{"formula": "ordered AlI0.5Br0.5", "sg": "C2/m, No. 12", "xc": "r2SCAN+D3(BJ)", "calculated E_g [eV]": 0.5}
{"formula": "Hf3SiO", "sg": "Cmcm, No. 63", "case": "under 1.5 GPa", "xc": "PBEsol", "calculated E_g [eV]": 0.0}
{"formula": "Ni4Au2CuAgPb8", "sg": "C2/m, No. 12", "case": "under 3 GPa", "xc": "PBEsol", "calculated E_g [eV]": 0.0}
{"formula": "Ru4Cu", "sg": "I4/m, No. 87", "case": "+5.4% shear deformation between [100] and [001]", "xc": "PBEsol", "calculated E_g [eV]": 0.0}
{"formula": "Pb3CdSSe3", "sg": "Cm, No. 8", "xc": "rSCAN", "calculated E_g [eV]": 1.1}
{"formula": "ordered Ni2Sn0.5Si0.5O4", "sg": "F-43m, No. 216", "case": "FM configuration", "xc": "HSE06", "calculated E_g [eV]": 3.2}
{"formula": "Co7LiCu4", "sg": "Pmm2", "xc": "TM", "calculated E_g [eV]": 0.0}
{"formula": "NaCaLaBr6", "sg": "P3, No. 143", "xc": "AM05", "calculated E_g [eV]": 3.2}
{"formula": "VSTe", "sg": "I212121, No. 24", "xc": "HSE06", "calculated E_g [eV]": 0.0}
{"formula": "ordered Pb4CdSe0.5S2.5Te2", "sg": "Cm, No. 8", "xc": "HISS", "calculated E_g [eV]": 1.1}
{"formula": "CsPbGeO3F", "sg": "P-6m2", "xc": "evGW0@r2SCAN", "calculated E_g [eV]": 4.7}
{"formula": "Sr3RuS6", "sg": "R-3c, No. 167", "xc": "PBEsol", "calculated E_g [eV]": 0.0}
{"formula": "C13H6Cl2N3O2", "sg": "P21/c", "case": "-3% biaxial strain in the (001) plane", "xc": "N12-SX", "calculated E_g [eV]": 1.2}
{"formula": "C6H4BrNO", "sg": "P21, No. 4", "case": "under 8 GPa", "xc": "B3LYP", "calculated E_g [eV]": 2.6}
{"formula": "C18H10F2N2O4", "sg": "P-1", "xc": "PBEsol+D3(BJ)", "calculated E_g [eV]": 0.0}
{"formula": "K2PdS2", "sg": "Cmc21, No. 36", "xc": "HSE06", "calculated E_g [eV]": 2.3}